Calculated properties

Q: What does DFT (r2SCAN) give for AgPt2Sr2 [Immm]?
A: The CIE 1976 lightness is 72, the CIELAB a* is -2, the colour coordinate b* is 3 and the chroma in the CIE L*a*b* colour space is 3.

Q: What does DFT (r2SCAN) give for Au5CuSi [P4/mmm]?
A: The CIE 1976 lightness is 87, the CIELAB a* is 3, the colour coordinate b* is 15 and the chroma in the CIE L*a*b* colour space is 15.